formula; case; method; remark; adsorption energy before reaction (negative if bound) [eV]; reaction energy (from the separated reactants to the product) [eV]
α-cristobalite SiO2(101) surface with a coverage of 4.9 Cl/nm²; "etch step (*O)2SiCl2 + HCl(g) → (*O)SiCl3 + *OH (HCl breaking the Si-O back bond; once the site has reacted with 1 HCl), 1.63 nm² slab model"; HSE06-D3(BJ)//r2SCAN+rVV10 with a ωB97M-V cluster correction; not checked against measurements; -0.14; 0.97